Computed values

DFT-r2SCAN gives Ca6Y4CoNi15GaSi3 (P-1) a shear modulus G of 46 GPa and an E-modulus of 119 GPa. DFT-r2SCAN gives Ti2W2C3N (P63/mmc) a shear modulus G of 226 GPa and an E-modulus of 554 GPa. DFT-r2SCAN gives ReCo3Ni2 (P-62m) a shear modulus G of 109 GPa and an E-modulus of 287 GPa. DFT-r2SCAN predicts that Al18AsN17 (Fmm2) has a shear modulus G of 120 GPa and an E-modulus of 299 GPa. r2SCAN+U+rVV10 predicts that MgV2F12 (P31c) has a shear modulus G of 17 GPa and an E-modulus of 41 GPa. r2SCAN+rVV10 predicts that CaTe (P6_3/mmc) has a shear modulus G of 7 GPa and an E-modulus of 21 GPa. DFT-r2SCAN predicts that Ra5Nb10O19 (I4/mmm) has a shear modulus G of 88 GPa and an E-modulus of 223 GPa. r2SCAN+rVV10 predicts that Al2SnS4 (Pnna) has a shear modulus G of 21 GPa and an E-modulus of 49 GPa. r2SCAN+rVV10 gives AgIn5Te4Se4 (P-42m) a shear modulus G of 14 GPa and an E-modulus of 37 GPa. DFT-r2SCAN predicts that CaY3Si4 (Pmmn) has a shear modulus G of 62 GPa and an E-modulus of 149 GPa. DFT-r2SCAN predicts that Sr4Bi2O9 (P2_1/c) has a shear modulus G of 51 GPa and an E-modulus of 131 GPa. DFT-r2SCAN predicts that La3N4H3 (Fm-3m) has a shear modulus G of 52 GPa and an E-modulus of 133 GPa. r2SCAN+rVV10 gives KPdVO4 (C2/m) a shear modulus G of 15 GPa and an E-modulus of 40 GPa. DFT-PBEsol predicts that CsLa2Ir2Si7 (Cmcm) has a shear modulus G of 30 GPa and an E-modulus of 72 GPa. DFT-PBEsol predicts that Ca2MgSi3 (Pnnm) has a shear modulus G of 40 GPa and an E-modulus of 98 GPa. r2SCAN+rVV10 predicts that Mg2Zn16P6Se9 (F222) has a shear modulus G of 37 GPa and an E-modulus of 95 GPa. DFT-r2SCAN predicts that ScNi3Cu2 (P2_13) has a shear modulus G of 76 GPa and an E-modulus of 198 GPa. DFT-PBEsol predicts that La3TaN4 (C2/m) has a shear modulus G of 91 GPa and an E-modulus of 228 GPa. r2SCAN+rVV10 gives Ba2PbTeO6 (C2/m) a shear modulus G of 28 GPa and an E-modulus of 77 GPa. DFT-r2SCAN predicts that CuSi2P3 (Cc) has a shear modulus G of 66 GPa and an E-modulus of 164 GPa. r2SCAN+U gives Cu2Ni4(TeO6)(TeO3)2 (P-1) a shear modulus G of 45 GPa and an E-modulus of 116 GPa. DFT-r2SCAN predicts that SiN (Pnnm) has a shear modulus G of 94 GPa and an E-modulus of 237 GPa. DFT-r2SCAN predicts that Zr3AsN3 (P6_3/mcm) has a shear modulus G of 58 GPa and an E-modulus of 154 GPa. DFT-PBEsol predicts that HfTi2Nb2C4As (P6_3/mmc) has a shear modulus G of 155 GPa and an E-modulus of 384 GPa. DFT-r2SCAN predicts that Ti4TaW5N10 (Cm) has a shear modulus G of 256 GPa and an E-modulus of 620 GPa. DFT-r2SCAN predicts that Ti8N7 (C2/m) has a shear modulus G of 170 GPa and an E-modulus of 419 GPa. r2SCAN+rVV10 predicts that Te2Se (P6_3mc) has a shear modulus G of 14 GPa and an E-modulus of 36 GPa. DFT-r2SCAN gives MnSc2Hf2N5 (C2/m) a shear modulus G of 158 GPa and an E-modulus of 381 GPa. r2SCAN+rVV10 predicts that PbBi2Sc2SnO12 (Cmm2) has a shear modulus G of 77 GPa and an E-modulus of 200 GPa. r2SCAN+rVV10 gives ordered CdTe0.5Se0.5 (P3m1) a shear modulus G of 13 GPa and an E-modulus of 37 GPa. DFT-PBEsol predicts that BaLa4Cu4Au (Cmcm) has a shear modulus G of 9 GPa and an E-modulus of 25 GPa. r2SCAN+U+rVV10 predicts that beta′-LiNiPO4 has a shear modulus G of 74 GPa and an E-modulus of 188 GPa.